Calculated properties

[HSE06@PBE] Sr2ZnWO6 (P21/c), +2% biaxial strain in the (001) plane (remark: doubtful: the step to a band edge, which was taken from another method's bands, may not hold here): calculated E_g = 4.88 eV
[HSE06@PBE] orthorhombic InGaAlAs3 (indium gallium aluminum arsenide) (Imm2, #44): calculated E_g = 1.21 eV
[TPSS] InAlO3 (R3m): calculated E_g = 0.00 eV
[LDA] cubic Rb2AgSbCl6, +1.2% biaxial strain in the (111) plane: calculated E_g = 0.90 eV
[PBE0@PBE] hexagonal LuZn3PAs2 (P-6m2, #187): calculated E_g = 2.14 eV
[HSE06@PBE] Al8Se5S3 (P3m1): calculated E_g = 1.99 eV
[HSE06] AlBN2 (P-6m2): calculated E_g = 3.46 eV
[B3PW91] rhombohedral ordered Ge0.625Si0.375 (R3m, #160), +1.5% uniaxial strain along [0001]: calculated E_g = 1.46 eV
[PBE0+D3(BJ)-ATM] triclinic Ga2ScAlO6 (gallium scandium aluminum oxide) (P1, #1), +1.5% biaxial strain in the (100) plane, other dimensions held: calculated E_g = 5.40 eV
[HSE06@PBE] MgTe (Fm-3m), -1% uniaxial strain along [111]: calculated E_g = 1.02 eV [experiment: unstrained MgTe (phase not stated): band gap 3.5 eV (approximate)]
[r²SCAN] cubic ZnAl2Se4 (zinc aluminum selenide) (Fd-3m, #227), on the lattice of ZnMn2Se4: calculated E_g = 1.99 eV [experiment: unstrained ZnAl2Se4 (I-4): band gap 3.5 eV (single crystal, 298 K)]
[PBE] trigonal Al3P2As (P3m1, #156): calculated E_g = 1.43 eV
[AM05] monoclinic GeSiN2O (Cc, #9): calculated E_g = 3.60 eV
[WC] TiMoN2 (P-6m2): calculated E_g = 0.00 eV
[HSEsol] rhombohedral Li2HfWO6 (lithium hafnium tungsten oxide) (R3, #146): calculated E_g = 4.36 eV
[HSEsol] trigonal ScIn3O6 (scandium indium oxide) (P-3m1, #164): calculated E_g = 2.54 eV
[revPBE] SbTaCl8 (P2): calculated E_g = 2.03 eV
[PBEsol] hexagonal Ti2PbC (titanium lead carbide) (P63/mmc, #194), -1.5% biaxial strain in the (0001) plane: calculated E_g = 0.00 eV
[HSE06] ordered SnSSe0.5Te0.5, atomically thin sheet (remark: doubtful: the cells may differ in a second way, such as a distortion that only some of them made, so their differences needn't come from the stated change): calculated E_g = 0.00 eV
[r²SCAN] orthorhombic TiW2CN2 (Amm2, #38): calculated E_g = 0.00 eV
[MS2] vacancy-ordered double perovskite potassium hexachlorotitanate: calculated E_g = 2.52 eV
[optB88-vdW] trigonal ordered CaAl0.25Ga0.75SiH (P3m1, #156) (remark: doubtful: so small a gap may close between the k-points): calculated E_g = 0.09 eV
[PBEsol] monoclinic TaVMoSi6 (tantalum vanadium molybdenum silicide) (P2, #3), +2.4% biaxial strain in the (001) plane: calculated E_g = 0.00 eV
[GLLB-SC] triclinic Li3Te4TaO12 (P1, #1): calculated E_g = 4.94 eV
[HSE06@PBE] tetragonal TaSbO5 (I4mm, #107), at 4.5 GPa: calculated E_g = 3.89 eV
[PBEsol+D3(BJ)] Hg2SSe (P3m1), -3.6% biaxial strain in the (0001) plane, other dimensions held: calculated E_g = 0.00 eV
[PBE+U] orthorhombic IrMoO5 (iridium molybdenum oxide) (Amm2, #38), +3.6% biaxial strain in the (001) plane: calculated E_g = 0.00 eV
[LDA] 10H-zinc sulfide (P63mc, #186): calculated E_g = 2.07 eV [experiment: ZnS (sphalerite, F-43m): band gap 3.8 eV (p-type)]
[PBE] In2Ga2As3P (P3m1), +3% biaxial strain in the (10-10) plane, other dimensions held (remark: doubtful: so small a gap may close between the k-points): calculated E_g = 0.02 eV
[rev-vdW-DF2] tetragonal Cu2ZnSnSe4 (CZTSe) (P4mm, #99): calculated E_g = 0.00 eV [experiment: Cu2ZnSnSe4 (I-4): band gap 1.04 eV]
[PBEsol] orthorhombic HfTiN (hafnium titanium nitride) (Cmmm, #65), +2.4% uniaxial strain along [001]: calculated E_g = 0.00 eV
[HSE06] tetragonal YOCl (P4/nmm): calculated E_g = 6.53 eV